{"formula": "trigonal Cs4K3Ge13", "sg": "P3m1, No. 156", "case": "(01-11) slab", "xc": "DFT (r2SCAN)", "surface energy [J/m²]": 0.1}
{"formula": "Ca4Ni3Cr(P2O7)4", "sg": "P1", "xc": "r2SCAN+U", "volume [Å³ per atom]": 11}
{"formula": "Hf2AuB3", "sg": "P-3m1", "xc": "DFT (r2SCAN)", "net magnetic moment [μB per atom]": 0.0}
{"formula": "MnAs2O6", "sg": "P63/mcm", "case": "(0001) surface, slab: large", "xc": "the study of adsorption in HSE06+D4 (starting from r2SCAN's structures)", "adsorption energy of H by HSE06+D4 [eV]": 1.26}
{"formula": "hexagonal TiWN2", "sg": "P-6m2, No. 187", "case": "(20-23) slab", "xc": "DFT (r2SCAN)", "surface energy [J/m²]": 2.8}
{"formula": "KMo2(PO4)3", "sg": "C2", "xc": "r2SCAN+U", "largest atomic moment [μB]": 1.11, "magnetisation [T]": 0.00, "lead of parallel spins over the best other order [meV per magnetic atom]": -3}
{"formula": "Ba2La2Si2O9", "sg": "P21/c", "xc": "DFT (r2SCAN)", "formation energy [eV per atom]": -3.4}
{"formula": "trigonal Cr2TiN2H", "sg": "P-3m1, No. 164", "xc": "DFT (r2SCAN)", "bulk modulus [GPa]": 169}
{"formula": "monoclinic ZnSc3InGa4TiO15", "sg": "C2/m, No. 12", "xc": "r2SCAN, of the electrons alone, at long wavelengths", "birefringence": 0.115, "refractive index": 2.007}
{"formula": "monoclinic Y4O4(O2)F2", "sg": "C2/m, No. 12", "xc": "DFT (r2SCAN)", "formation energy [eV per atom]": -3.7}
{"formula": "Hg3(BF4)2ClF3", "sg": "R-3", "case": "(01-12) surface", "xc": "HSE06, as a correction to r2SCAN+rVV10", "remark": "about 0.6 eV more on a face of like energy", "ionisation energy by HSE06 [eV]": 9.48, "electron affinity by HSE06 at the most stable face [eV]": 5.58}
{"formula": "tetragonal ordered Mg0.75Cd0.25Te", "sg": "I-42m, No. 121", "xc": "r2SCAN+rVV10", "formation energy [eV per atom]": -0.9}